Calculated properties

Cs4TeSeS4 in Cm by vdW-DF-cx -> ΔE_mix vs. Cmc21 Cs2SeS2 and Cmc21 Cs2TeS2 1.007 meV/atom